Simulation summary

La8As4PSe3 (R-3m), K_La (next to 3 As and 3 Se), sublattice concentration 1/16; PBEsol; ΔE_sub 2.07 eV
ordered Si0.5Ge0.5 (Fmmm), (110) face, H-terminated 12.7 Å slab; HSE06; calculated E_g^dir 1.581 eV
ScYTe3 (P2_1/m); PET-OMAD-S (machine-learned potential); volume 31.3 A^3/atom
TaWC2 (P-6m2), (11-20) surface, 5.9 Å film; HSEsol (remark: doubtful: it includes the strain energy of another functional's geometry); surface formation energy 3.61 J m-2
IrHfCa (P4/nmm); HSE06; calculated band gap E_g 0.00 eV
TaLaSrBaO6 (Cm); MS0 (remark: doubtful); average electron effective mass 0.91 m_e
InK4Br5 (I4/m), (001) face, 9.8 Å thick film; MS-B86bl; conduction band minimum below the vacuum level 1.51 eV
PtMo5Nb6 (C2/m), neutral Mo_Nb (next to 7 Mo, 6 Nb and 1 Pt), 24-atom supercell; r2SCAN+SOC; N(E) within ~0.4 eV of E_F 0.568 states/eV per atom
Ni4Rh5 (I4/mmm), (001) face, 7.3 Å thick film; r2SCAN (remark: doubtful); surface formation energy 2.46 J m-2
Pb2CdSTe2 (P-3m1), (11-20) surface, 4.3 Å film; HSE06; average distance from each atom to its closest neighbor 2.784 Å; height difference between the highest and lowest nuclei in the film 2.603 Å; minimum interatomic distance 2.702 Å
SrAlGa5 (P4mm); PBEsol; N(E) within ~0.4 eV of E_F 0.305 states/eV per atom
CuAg2 (P3m1), Cd_Ag (site 3 of 6), sublattice concentration 1/24; PET-OMAD-S (machine-learned potential); ΔE_sub -0.17 eV
Sn5Te7 (P-3m1); rVV10; formation energy -0.22 eV per atom
RbCsHOCl (Cm), neutral O_i, 30-atom host supercell, chemical potentials taken from the elemental phases; LDA (remark: doubtful: it includes the strain energy of another functional's geometry); E_form 0.10 eV
Rh3IrCr12 (Fm-3); vdW-DF3-opt2; N(E) within ~0.4 eV of E_F 1.419 states/eV per atom
HfS3 (P2_1/m), Ir_Hf, 25% Ir doping; GW (G0W0 from HSE06) (remark: doubtful); calculated widest DOS gap near the Fermi level E_F 1.260 eV; vs experimental value: undoped HfS3 (ZrSe3 type, P21/m): optical gap 1.95 eV (diffuse reflectance spectroscopy)
CuYBaSe3 (P2_1/m); HSE06; calculated band gap E_g 1.54 eV
NiPt3La3 (Imm2); HSE06; N(E) within ~0.2 eV of E_F 0.580 states/eV per atom
Ti3C2O (C2/m), Sn_Ti (site 1 of 2), sublattice concentration 1/18; r2SCAN; ΔE_sub 6.21 eV
Au5Ba (P6/mmm), (10-10) face, 8.0 Å thick film; HISS; workfunction 4.22 eV
PdTi4S8 (F-43m), neutral Va_Ti, 52-atom supercell; r2SCAN; average outward relaxation of the first-neighbor shell around the defect 0.126 Å; maximum host-atom displacement 0.171 Å
Al2Pd11NiTa2 (I4/mmm); PBEsol; formation energy -0.61 eV per atom
C3N2H4I (C2/m), sheet, 2 layers; HSEsol; calculated E_g^dir 3.702 eV
Al6CuNi3 (P3m1), Au_Cu, sublattice concentration 1/4; rev-vdW-DF2; N(E) within ~0.4 eV of E_F 0.230 states/eV per atom
Al3U (Pm-3m), (111) face, 12.2 Å thick film; LDA (VWN) (remark: not the ground state; doubtful: it includes the strain energy of another functional's geometry); surface formation energy 1.75 J m-2
Mg2Hf2Pt3 (R-3m), Ta substituting for Hf, 1 in 8; optB88-vdW (remark: doubtful: it includes the strain energy of another functional's geometry); ΔE_sub 1.70 eV
Ti4HfC2N3 (R3m), neutral Va_Hf, 40-atom host supercell, chemical potentials taken from the elemental phases; PET-OMat-S (machine-learned potential); E_form 4.74 eV
Pt2YMg (Fm-3m), (110) face, 4.7 Å thick film; r2SCAN; average distance from each atom to its closest neighbor 2.740 Å; height difference between the highest and lowest nuclei in the film 2.721 Å; minimum interatomic distance 2.739 Å
Cu4BaAs2 (R-3m), neutral Va_Ba, 28-atom host supercell, chemical potentials taken from the elemental phases; r2SCAN (remark: doubtful: it includes the strain energy of another functional's geometry); E_form 2.61 eV
Ga5Hf2 (P4/mbm), (100) face, 4.7 Å thick film; r2SCAN; calculated band gap E_g 0.00 eV
AuPd14Mn (P4/mmm), neutral Au_Pd (site 3 of 5), 32-atom host supercell, chemical potentials taken from the elemental phases; MACE-MPA-0 (machine-learned potential); E_form -0.15 eV
AgCu6 (Immm); PET-OMat-S (machine-learned potential) (remark: without LO-TO splitting); highest optical phonon frequency at Γ 233 1/cm